Calculated properties

Formula  System  Method  Remark  Result
amorphous InGaZnO4  In atom (with a share of the trapped electrons; neighbours O at 2.11, 2.26, 2.26 and 2.30 Å; nearest metal Zn at 2.55 Å; 1.87 Å from the defect) at an O vacancy holding one H (charge -1; as H on metal; the missing O was bonded to 3 In and 1 Zn; nearest metals Zn at 1.6 Å, In at 1.9 Å, In at 2.4 Å, In at 2.4 Å and Ga at 3.5 Å)  LAK ΔSCF on r2SCAN geometries  not checked against measurements; a learned potential made the glass; metals trap two of the electrons, and in HSE06 such forms are almost never as stable as charge +1; without the cell's charged background, about 0.2 eV higher per unit of positive charge  In 3d binding energy relative to the average for indium in the defect-free film -0.46 eV
amorphous SiO2 with 4.1 OH per nm²  (benzene)(1,3-cyclohexadiene)ruthenium adsorbed on a full inhibitor layer of (dimethylamino)trimethylsilane (bound by SiMe3(NMe2) + H* → SiC3H9* + C2H7N; 2.8 per nm²), 1.45 nm² cell, gas at 10 Pa  transition-state theory on r2SCAN+rVV10  not checked against measurements; one patch of a glass that a learned potential made; the slab has a lower form; with estimated vibrations  log10 θeq of the intact molecule at 250 °C, neglecting reactions -8.7